Calculated properties

h-boron nitride (P6₃/mmc), C-Al pair (C_B–Al_B), at the measured lattice, charge 0, spin 1/2, about C1 symmetry, nucleus: N with 1 C at 1.40 Å and 2 B at 1.43 to 1.46 Å, 1.4 Å from the atom with the most spin; DD-PBE0 on HSE06 geometries; isotropic ¹⁴N hfcc: -2.32 MHz; ¹⁴N anisotropic hyperfine constant b (A∥ = a + 2b): 1.58 MHz; ¹⁴N nuclear quadrupole coupling constant: 2.07 MHz; spin-up minus spin-down electron count in the atom's Voronoi cell: 0.031 electrons
bond scission in Ta(CH₃)₃Cl₂* to give Ta(CH₃)₂Cl₂* and CH₃* on Si-terminated TaSi₂(101̄2) with a pre-existing I adlayer of 6.5 atoms per nm², 1.53 nm² cell; harmonic transition-state theory on rev-vdW-DF2 (remark: this method missed its lab check on clean surfaces' barriers; the surface itself rearranges; an adsorbed state may be short-lived; the layer rearranges into a higher form than its reference, and a lower one may exist; the search may have missed a lower arrangement of the layer; only an estimate, as no saddle converged; may be too fast, as any rise to the separated fragments isn't counted); log10(k_1/s⁻¹), forward step, T = 200 °C: -9.1; log10(k_1/s⁻¹), forward step, T = 300 °C: -5.8; log10(k_1/s⁻¹), forward step, T = 400 °C: -3.4
thermal ALD of Ni2Al3 on Al-terminated Ni2Al3(10-11) from Ni(tmeda)Cl2, then Al(N(CH3)2)3, then H2, doses: 10 Pa for 2 s then 100 Pa for 10 s then 100 Pa for 10 s, with 5 s purges, tmeda: tetramethylethylenediamine; a mean-field microkinetic model on r2SCAN+rVV10//rev-vdW-DF2 (worse than guessing on published processes) (remark: this model missed its lab check; the precursor already loosens a ligand as it lands; the model has no sink for the precursor's carbon, so any that stays limits growth; the precursor may be bound too weakly, as this method favours another spin; self-limited growth, off the film's composition, with solid C favoured; the amount may depend on the film's assumed reach); net Al deposition per ALD cycle at 400 °C: 4.2 atoms/nm²; net Ni deposition per ALD cycle at 400 °C: 5.0 atoms/nm²
the aqueous conversion of [Co(C2H6NO)(H2O)4]²⁺ (octahedral, singlet, ligand bound by 1 alcohol O and 1 amine N) to [Co(C2H7NO)(OH)(H2O)3]²⁺ (octahedral, quintet, ligand bound by 1 alcohol OH and 1 amine N, protonated at coordinated alcohol O), balanced by liquid water; ligand, in any protonation state: ethanolamine; LC-ωPBE-D3(BJ)/SMD//B3LYP-D4 with no outer waters (remark: not checked against measurements); change in standard Gibbs free energy at 25 °C: 35.3 kJ mol⁻¹